Simulation summary

* Ti3Mo3Al2 (space group R32): PBEsol frequency of the lowest Γ-point optical mode (negative values denote imaginary frequencies) 97.78 cm⁻¹